Calculated properties

HSE06-D3(BJ)//r2SCAN+rVV10 with a CCSD(T) cluster correction run on a-SiO2 surface with OH coverage of 4.1 nm⁻², etch step (*O)Si(OH)3 + H2O(g) → *OH + Si(OH)4(g) (H2O breaking the last Si-O back bond, with a neighbouring group of the surface as the proton's relay; once the site has reacted with 2 H2O), scission of the 1.63 Å bond at the Si with starting Si-O bonds of 1.61, 1.61, 1.63 and 1.65 Å, in-plane cell area 1.45 nm² (remark: not checked against measurements; one patch of a glass that a learned potential made; one site of one small amorphous model; the surface is metastable, as it has a lower form) finished: adsorption energy before reaction (negative if bound) = -0.65 eV, reaction energy (from the separated reactants to the separated products) = 0.88 eV, reaction energy (from the separated reactants to the adsorbed products, before desorption) = -0.17 eV, desorption energy of the gaseous product = 1.05 eV
one-shot HSE06 on r2SCAN+rVV10 orbitals and geometries run on slab model of the orthorhombic Pca21 HfO2 (011) surface (free-standing, 8 cation layers), polar along c, added OH⁻/H⁺ ion pairs at 2 per 37 Å² cell, anion on the positive face and cation on the negative (remark: this method missed its lab check; it may have no barrier to the lower form; sensitive to the arrangement of H; only metastable; the k-mesh can miss a band edge) finished: ionisation energy (from the bulk band edge, polarization's positive face) = 6.90 eV, ionisation energy (from the bulk band edge, polarization's negative face) = 6.19 eV
B2GP-PLYP-D3(BJ)//ωB97X-D3(BJ) run on InI⁻ formation by electron attachment to gas-phase InHI with loss of a neutral hydrogen atom (remark: not checked against measurements) finished: thermochemical threshold energy at 0 K = 0.09 eV
ωB97M(2)//PBE0-D3(BJ) run on the gas-phase reaction Ru(thd)2(CO)2 → Ru(thd)(CO)2 + thd, thd: 2,2,6,6-tetramethyl-3,5-heptanedionato (remark: not checked against measurements) finished: bond dissociation enthalpy at 298 K = 357.8 kJ/mol
B3LYP-D4/C-PCM run on first transition state in the aqueous cleavage of the Si-O bond of Si(OSiH3)2Cl-OSiH3 (a cluster model of SiO2) by acid hydrolysis with H3O⁺, 3 further explicit waters, etchant at 1 mol/L, associative path; at this point: Si-O forms finished: Si-O distance (bond to the leaving group) = 1.633 Å, magnitude of the imaginary frequency = 125 cm-1, Si-O distance (forming bond) = 2.286 Å, angle between the forming bond and the bond to the leaving group = 81 degrees
PBEsol + Boltzmann transport with a constant relaxation time run on Ru2Y5 (space group C2/c), structure optimized with r2SCAN, axes chosen so that a > c > b (remark: the same calculation in r2SCAN missed its lab check on Hall coefficients for a constant mean free path) finished: ordinary weak-field Hall coefficient at 295 K (negative if electron-like) (averaged over directions) = -9.95 ×10⁻¹⁰ m³/C
ωB97M-V//ωB97X-D3(BJ) run on dissociative electron attachment to gas-phase RuF(CO) producing RuF⁻ and CO (remark: not checked against measurements) finished: thermochemical threshold energy at 0 K = 0.55 eV
PBE0-D3(BJ)//ωB97X-D3(BJ) run on gas-phase dissociative electron attachment e⁻ + Te(tBu)F → TeF + tBu⁻ (remark: not checked against measurements) finished: thermochemical threshold energy at 0 K = 2.28 eV
rev-vdW-DF2 run on CH3N(C)CHC adsorbed on Co(0001) (remark: this method missed its lab check) finished: formation energy (against CH4(g), NH3(g) and H2(g)) = 4.67 eV
rev-vdW-DF2 run on elementary step *CH2CC → *CHCC + *H over Sc/Si-terminated ScSi(010) (lattice parameters ordered c < a < b) finished: C-H distance in the transition state (breaking bond) = 1.73 Å, magnitude of the transition state's imaginary frequency (rigid slab) = 831 cm-1, net Bader charge on the adsorbate in the transition state = -2.22 e, zero-point correction to the forward barrier = -0.18 eV
CCSD(T)//ωB97X-D3(BJ) run on silyl-transfer reaction WOF4 + Si2H6 → WO(SiH3)F3 + SiH3F in the gas phase (remark: not checked against measurements; DFT didn't confirm the whole path; part of the path wasn't followed, so the barrier may be higher; its basis overbinds saddles with such heavy atoms, so the barrier is probably too low) finished: transition-state enthalpy at 298 K (relative to the separated reactants, singlet path) = 141.3 kJ/mol
B2GP-PLYP-D3(BJ)//ωB97X-D3(BJ) run on gas-phase bond fission of GaHF2 yielding GaF2 + H (remark: not checked against measurements) finished: bond dissociation energy at 0 K = 3.33 eV